According to hybrid DFT (HSE06), the (110) surface of Ca3Ga2P4 (C2/c) (ending in P over Ga, from the bulk band edges) has an electron affinity χ of 2.4 eV.

At the hybrid DFT (HSE06) level, the (010) surface plane of triclinic C12H12CdI2N6 (P-1) (outermost layer H, subsurface C and NH2, from the bulk band edges) shows an electron affinity χ of 3.1 eV.

At the DFT (r2SCAN) level, a random solid solution of Pd0.746Ag0.254 (Fm-3m) shows a mixing energy of -25.1 meV per atom, a solid-solution interaction parameter W of -0.133 eV per shared site, a net spin moment ms of 0.18 Bohr magnetons per atom, a mass density of 11.45 g cm⁻³ and a deviation from Vegard's law, (V − V_Vegard)/V_Vegard of -0.4 %.

According to r2SCAN with HSE06 band edges, H_i in orthorhombic caesium hydroxide (Pnma) has a charge-state transition level (+1/-1) referenced to the VBM of 3.87 eV and a charge-state transition level (+1/-1) under the CBM of 1.56 eV.

At the DFT (r2SCAN) level, the (100) surface plane of cubic silver tetrathioarsenate (P-43n) (outermost layer half a plane of Ag, subsurface 2 S) shows an average surface energy of 0.24 J/m² and a mean direction-averaged surface stress (tensile positive) of 1.2 N/m.

According to r2SCAN with HSE06 band edges, P_Si in HP3-silicon(IV) sulfide (under the most favorable growth conditions for the defect) has a midgap formation energy of 0.77 eV.

At the DFT (r2SCAN) level, neutral V_C in orthorhombic NiErC2 (Amm2) (C-rich chemical potentials) shows an E_form of 1.8 eV.

According to DFT (r2SCAN), the (100) surface plane of orthorhombic NiLaO3 (Pnma) (outermost layer O, subsurface LaNiO) has a sphere-integrated magnetisation of the outermost nickel atoms of 0.84 μ_B.

According to r2SCAN with HSE06 band edges, V_Se in orthorhombic SnPtSe (Pca21) (remark: further charges may be stable) has a charge-state transition level (+2/0) referenced to the VBM of 0.42 eV and a charge-state transition level (+2/0) under the CBM of 0.23 eV.

At the r2SCAN with HSE06 band edges level, Tb_Li in monoclinic W2GaLiO8 (P2/c) (under the most favorable growth conditions for the defect) shows a midgap formation energy of -1.08 eV.

At the DFT (r2SCAN) level, neutral V_Nb in cubic NbTi3N4 (Pm-3m) (Nb-rich chemical potentials) shows a defect formation energy (no ionic relaxation) of 2.29 eV and a change in total magnetic moment of 0.0 μ_B.

At the DFT (r2SCAN) level, the (010) surface plane of triclinic La2CP (P1) (outermost layer 2 La, subsurface CP and, on the other side, outermost layer P, subsurface La) shows an average surface energy of 0.90 J/m² and a mean direction-averaged surface stress (tensile positive) of 0.7 N/m.